Computed values

In-Zn-O in the amorphous phase (In:Zn at. ratio 1:5), O atom (bonded to 2 In and 2 Zn; 3.24 Å from the defect) at an O vacancy with one H 2.6 Å away (charge +1; as H on metal; the missing O was bonded to 1 In and 3 Zn; the metals nearest to the vacant site are Zn at 2.4 Å, Zn at 2.6 Å, Zn at 2.7 Å, In at 2.9 Å and Zn at 3.1 Å) | HSE06 on r²SCAN geometries (remark: such values missed their lab check; a learned potential made the glass; includes a lasting rearrangement of the glass) | C_Q(¹⁷O) 3.44 MHz
amorphous In-Ga oxide (In:Ga = 1:5), O atom (neighbours Ga at 1.86 Å (which has 5 O), Ga at 1.87 Å (4 O), In at 2.22 Å (6 O)), defect-free, quenched sample 6, 1 eV broadening, energy scale calibrated to ZnO's measured peak | LAK with a full core hole on r²SCAN geometries (remark: not checked against measurements; a learned potential made the glass) | O K-edge σ_abs at peak 1 of 3 1.24 Mb | O K-edge XANES peak height (absolute cross section, 2nd of 3 peaks) 1.03 Mb | O K-edge absorption cross section at the 3rd of 3 peaks 0.37 Mb
tetragonal BaTiO3 (space group P4mm), Pb on Ti's site | r²SCAN with HSE06 band edges (remark: the perfect host is probably unstable at 0 K) | E_ZPL (hole capture, initial charge -2) 2.43 eV | lattice relaxation energy for hole capture by the -2 charge state 0.78 eV | ⟨ħω⟩ (h⁺ capture, initial q = -2) 82 meV | lower-bound estimate of the Huang–Rhys parameter S for hole trapping in charge state -2 9.5 | classical barrier for nonradiative hole capture in charge state -2 0.87 eV | luminescence band width at 300 K for capture of a hole by the defect with charge -2 0.62 eV
gas-phase reaction Fe(CO)4(thf) → Fe(CO)3(thf) + CO, thf: tetrahydrofuran | a collision-limit estimate on ωB97M(2)//PBE0-D3(BJ) (remark: not checked against measurements; far from the other functionals; a ground state's spin is unsure) | maximum possible log10 k∞ at 200 °C, k∞ in s⁻¹ -1.8 | maximum possible log10 k∞ at 300 °C, k∞ in s⁻¹ 1.9 | maximum possible log10 k∞ at 400 °C, k∞ in s⁻¹ 4.6